With GGA-PBEsol, we obtain for hexagonal BaSrAu10 [P6/mmm, #191] (uniaxial strain ε = -1.6% along [0001]) a volume of 21 Å³ per atom.